Simulation summary

Task: estimate the DFT (PBEsol) result for Rh5Mn (space group P-3m1).
Answer: atomic volume 13.1 Å^3/atom

Task: estimate the DFT-LDA result for CuMoO4 (space group C2/c).
Answer: magnetization M 0.12 μ_B/atom